The (110) surface of zinc-blende AlP (F-43m) was studied in r²SCAN+rVV10, where its ionization energy equals 5.97 eV.

the (11-22) trigonal YAlTeO<sub>6</sub> surface (P312) was studied in DFT (r2SCAN), where its ionization energy equals 6.78 eV.